Simulation summary

| Formula | Space group | Method | Energy relative to the composition-weighted average of HfRhAs and HfIrAs in their F4̄3m forms [meV per atom] |
|---|---|---|---|
| Hf4Ir3RhAs4 | P-43m | LAK | 0.356 |